Calculated properties

Calculations on HfZr2Pt3Zn3 (space group Amm2) with rSCAN yield a mean density of states in a window of roughly ±0.4 eV centred on EF of 0.591 states/eV per atom.

Calculations on ordered Ga0.5Al0.5P (space group R3m) with HSE12s yield a lowest zone-center optical phonon frequency (negative if imaginary) of 75.65 cm-1.

With PBEsol, we obtain for AgAuAl2O4 (space group P-6m2) (at 5 GPa) a theoretical direct band gap of 1.731 eV.

Calculations on CdZn4S3Te2 (space group R3m) (-1.5% biaxial strain in the (11-20) plane) with PBEsol yield a theoretical band gap of 0.3 eV.

Calculations on CaIrSn (space group P4/nmm) (at 6 GPa) with AM05 yield a mean density of states in a window of roughly ±0.2 eV centred on EF of 0.462 states/eV per atom.

With r2SCAN, we obtain for TiAl (space group Cmcm) a D_calc of 3.805 g/cc, a mean nearest-neighbour (NN) spacing of 2.649 Å, a lattice parameter a of 2.995 Å, a lattice constant b of 10.43 Å, a cell length c of 4.181 Å and a mean distance between the aluminum site and the 9 closest atoms of 2.746 Å. Experiment gives TiAl (P4/mmm) a density of 3.8 g/cm³ (given as specific gravity).

With HSE06+D3, we obtain for NaInP2Se3S3 (space group P1) a lowest zone-center optical phonon frequency (negative if imaginary) of 38.05 cm-1.

With PET-OMat-S (machine-learned potential), we obtain for LiTlC (space group F-43m) a Hill shear modulus of 53.12 GPa, a Young's modulus (Voigt–Reuss–Hill average) of 127.5 GPa, a stiffness matrix element C11 of 173.9 GPa, a stiffness matrix element C12 of 19.56 GPa, a stiffness matrix element C44 of 41.20 GPa and a ν (Hill average) of 0.201.